DFT results

DFT (PBEsol) gives a neutral O vacancy in BaLaCuO4 (I4mm) (O-rich) a formation energy of 1.11 eV.
r²SCAN+rVV10 predicts that a neutral Se vacancy in LiCu2VSe4 (P-42m) (Se-rich) has a formation energy of 3.31 eV.
r2SCAN meta-GGA gives the V(Al)^{×} defect in LiMg2AlSe4 (lithium magnesium aluminum selenide) (Pc) (aluminum chemical potential at its upper limit) a formation energy of 6.07 eV.
r2SCAN meta-GGA gives a neutral O vacancy in Bi2MnO6 (P312) (O-rich) a formation energy of 1.64 eV.
r²SCAN+U predicts that the v(O)^{×} defect in KVTeO6 (Ima2) (oxygen chemical potential at its upper limit) has a formation energy of 2.29 eV.
r2SCAN meta-GGA predicts that the V(O)^{×} defect in NaNi3O6 (sodium nickel oxide) (C2/m) (oxygen chemical potential at its upper limit) has a formation energy of 1.63 eV.
r2SCAN meta-GGA predicts that the V(O)^{×} defect in BaTa2O3(AsO4)2 (R-3m) (oxygen chemical potential at its upper limit) has a formation energy of 1.95 eV.
r2SCAN meta-GGA gives the V(O)^{×} defect in Ba2BiMgO6 (barium bismuth magnesium oxide) (Fm-3m) (oxygen chemical potential at its upper limit) a formation energy of -0.40 eV.
r2SCAN meta-GGA gives a neutral Ca vacancy in beta-Ca2SiO4 (P21/c) (Ca-rich) a formation energy of 9.26 eV.
r2SCAN meta-GGA gives the V(O)^{×} defect in BaSrFe2O6 (barium strontium iron oxide) (P4/mmm) (oxygen chemical potential at its upper limit) a formation energy of 0.90 eV.
r2SCAN meta-GGA predicts that a neutral O vacancy in CsSr2Nb3O10 (P4/mmm) (O-rich) has a formation energy of 3.21 eV.
r2SCAN meta-GGA predicts that the V(O)^{×} defect in Ta9O21(AsO4) (I-4) (oxygen chemical potential at its upper limit) has a formation energy of 2.47 eV.